Simulation summary

compound, space group, case, lab value, method, calculated band gap Eg [eV]
rhombohedral Mg₃HgZnTe₅ (magnesium mercury zinc telluride), R3m, -, -, SCAN, 0.76
monoclinic ZrPd₂NiSi₄ (zirconium palladium nickel silicide), Pm, "+2.25% biaxial strain in the (100) plane, other dimensions held", -, r2SCAN, 0.00
rhombohedral Co-Pt-Al compound CoPtAl₆, R3m, -, -, PBEsol+DMFT, 0.00
tetragonal La₂Ir₃GaSi₄ (lanthanum iridium gallium silicide), P4̄m2, -, -, r2SCAN, 0.00
rhombohedral Ta-Cr compound Ta₅Cr₂, R3̄m, "+1.5% biaxial strain in the (0001) plane, other dimensions held", -, r2SCAN, 0.00
rhombohedral Nb-W-Pt-Cu compound Nb₄W₂PtCu, R3̄m, -, -, HISS, 0.00
monoclinic Hf₃Si₃N₈, C2, "+1% biaxial strain in the (001) plane, other dimensions held", -, HSE06@PBE, 3.12
orthorhombic TaV₂Si₆ (tantalum vanadium silicide), C222, -, -, PBEsol+DMFT, 0.00
monoclinic Ag-Ga compound Ag₃Ga₂, C2/m, -, -, PBEsol, 0.00
monoclinic SrAuO₂ (strontium gold oxide), C2/m, -, -, r2SCAN0, 3.97
cubic U-Ni-In compound UNi₄In, F4̄3m, +1.5% uniaxial strain along [110], -, HSE06, 0.00
C8H26In2N4, P-1, -, -, r2SCAN+rVV10, 2.96
monoclinic TaNb₃Pd₂Si₄ (tantalum niobium palladium silicide), Cm, -, -, GAM, 0.00
orthorhombic Zn₄SSe₂Te, Pmm2, at 2 GPa, -, HSE06, 1.86
orthorhombic lead zirconate titanate 50/50, Pmm2, "+1.5% biaxial strain in the (001) plane, other dimensions held", -, r2SCAN+rVV10, 2.68
rhombohedral Ba₂LaRuO₆ (barium lanthanum ruthenium oxide), R3̄, +2% uniaxial strain along [0001], -, GW (G0W0@r2SCAN), 1.88
monoclinic LuCrO₄ (lutetium chromium oxide), C2/c, -, -, r2SCAN, 0.00
monoclinic C₆H₂F₄O₂, P2₁/c, at 1.5 GPa, -, mBEEF, 3.52
tetragonal Mn-Fe-Co-Ni compound MnFe₄Co₄Ni, P4mm, +1.5% uniaxial strain along [110], -, GAM, 0.00
monoclinic silicon dioxide, Cc, +4.5% shear strain between [010] and [001], unstrained SiO2 (phase not stated): band gap = 9.0 eV (indirect), HSE06, 7.38
cubic V₃GaC (vanadium gallium carbide), Pm3̄m, on the lattice of Ti3GaC, -, HSE06, 0.00
monoclinic Au₄Hf₂Se₅S, Pm, -, -, HSEsol, 0.55
wurtz-stannite CZSiS, -, +4.5% uniaxial strain along [010], "unstrained Cu2ZnSiS4 (orthorhombic, wurtzite-derived, Pmn21): band gap = 3.25 eV", TASK, 2.64
cubic silver tetracyanoborate, P4̄3m, -, -, r2SCAN, 4.54